Calculated properties

According to r2SCAN+rVV10, the reaction ZrBr2* + 2 F* → Zr vacancy + ZrF2Br2(g) at a top Zr atom (originally bonded to 6 F) on (100) surface of β-ZrF₄ (in-plane supercell area: 1.54 nm2) (remark: not checked against measurements; a state may be metastable) has an etch product desorption energy of 3.22 eV. According to ωB97M-V//r2SCAN+rVV10, the reaction Co(CH3)* + Cl* → Co vacancy + CoCl(CH3)(g) at a top Co atom (originally bonded to 5 Cl) on (10-14) CoCl₂ (in-plane supercell area: 1.49 nm2) (remark: not checked against measurements; another spin state is close in energy) has an etch product desorption energy of 2.51 eV. According to rev-vdW-DF2//r2SCAN+rVV10, the reaction Mg(OCH3)2* → Mg vacancy + Mg(OCH3)2(g) at a top Mg atom (originally bonded to 5 Cl) on (10-14) MgCl₂ (in-plane supercell area: 1.56 nm2) (remark: not checked against measurements) has an etch product desorption energy of 4.29 eV. According to r2SCAN+rVV10, the reaction Zn(DME)* + 2 F* → Zn vacancy + ZnF2(DME)(g) (DME = 1,2-dimethoxyethane) at a top Zn atom (originally bonded to 4 F and 1 O) on fluorinated w-ZnO(10-10) (11.9 F/nm²) (in-plane supercell area: 1.34 nm2) (remark: not checked against measurements; the surface is metastable, as it has a lower form) has an etch product desorption energy of 2.91 eV. According to HSE06-D3(BJ)//r2SCAN+rVV10, the reaction Hf(HCOO)3* + Cl* → Hf vacancy + HfCl(HCOO)3(g) at a top Hf atom (originally bonded to 4 O and 3 Cl) on chlorinated monoclinic HfO₂(-111) surface at a Cl coverage of 9.2 nm⁻² (in-plane supercell area: 1.31 nm2) (remark: not checked against measurements; includes the strain of a crowded layer; may include a rearrangement of the surface) has an etch product desorption energy of 3.40 eV. At the ωB97M-V//r2SCAN+rVV10 level, the reaction Al(NMe2)3* → Al(NMe2)3(g) at the added Al atom (originally bonded to 5 F) on (01-12) face of α-AlF₃ after addition of one AlF₃ formula unit (in-plane supercell area: 1.92 nm2) (remark: not checked against measurements) shows an etch product desorption energy of 4.14 eV. At the ωB97M-V//r2SCAN+rVV10 level, the reaction ScI3* → Sc vacancy + ScI3(g) at a top Sc atom (originally bonded to 5 F) on ScF3(100) at its fivefold site (1.62 nm² cell) (remark: not checked against measurements; a state may be metastable; the vacancy's form may be peculiar to r2SCAN+rVV10) shows an etch product desorption energy of 4.87 eV. At the ωB97M-V//r2SCAN+rVV10 level, the reaction Ga(hfac)3* → Ga(hfac)3(g) at the added Ga atom (originally bonded to 6 F) on GaF3(01-12) with one added GaF3 unit (2.01 nm² cell) (remark: not checked against measurements; a state may be metastable) shows an etch product desorption energy of 2.47 eV. According to rev-vdW-DF2//r2SCAN+rVV10, the reaction Cu(acac)2* → Cu(acac)2(g) at the added Cu atom (originally bonded to 3 Cu) on Cu(111) with a single adatom (in-plane supercell area: 1.37 nm2) (remark: not checked against measurements; crowded by its periodic images) has an etch product desorption energy of 1.46 eV. At the RPBE//r2SCAN+rVV10 level, the reaction Al(acac)2* + F* → Al vacancy + AlF(acac)2(g) at a top Al atom (originally bonded to 3 O and 3 F) on F-terminated α-Al₂O₃(0001) (15.3 F/nm²) (in-plane supercell area: 1.37 nm2) (remark: not checked against measurements; a state may be metastable) shows an etch product desorption energy of 0.06 eV. At the ωB97M-V//r2SCAN+rVV10 level, the reaction In(py)2* + 3 F* → In vacancy + InF3(py)2(g) (py = pyridine) at a top In atom (originally bonded to 6 F) on InF3(01-12) (1.17 nm² cell) (remark: not checked against measurements; a state may be metastable; crowded by its periodic images) shows an etch product desorption energy of 4.06 eV. According to ωB97M-V//r2SCAN+rVV10, the reaction InH2* + F* → In vacancy + InH2F(g) at a top In atom (originally bonded to 3 O and 3 F) on fluorinated bixbyite In2O3(111), with 3.4 F per nm² (1.78 nm² cell) (remark: not checked against measurements; a state may be metastable) has an etch product desorption energy of 3.82 eV. According to HSE06-D3(BJ)//r2SCAN+rVV10, the reaction AlBr* + 2 F* → Al vacancy + AlF2Br(g) at a top Al atom (originally bonded to 4 F and 2 O) on amorphous AlOF model (surface: rebuilt, cell area: 1.39 nm²) (remark: not checked against measurements; one site of one small amorphous model) has an etch product desorption energy of 5.37 eV. According to r2SCAN+rVV10, the reaction Zn(Me2amd)* + Cl* → Zn vacancy + ZnCl(Me2amd)(g) (Me2amd = N,N'-dimethylacetamidinate) at a top Zn atom (originally bonded to 4 Cl) on δ-ZnCl2(100) (1.82 nm² cell) (remark: not checked against measurements) has an etch product desorption energy of 2.78 eV. According to rev-vdW-DF2//r2SCAN+rVV10, the reaction Hf(hfac)2* + 2 F* → Hf vacancy + HfF2(hfac)2(g) at a top Hf atom (originally bonded to 6 F) on amorphous HfF₄ model (in-plane supercell area: 1.39 nm2) (remark: not checked against measurements; a state may be metastable; one site of one small amorphous model) has an etch product desorption energy of 2.32 eV. At the RPBE//r2SCAN+rVV10 level, the reaction Zr* + 4 F* → Zr vacancy + ZrF4(g) at a top Zr atom (originally bonded to 6 F) on amorphous ZrF4 (1.39 nm² cell) (remark: not checked against measurements; one site of one small amorphous model) shows an etch product desorption energy of 1.33 eV.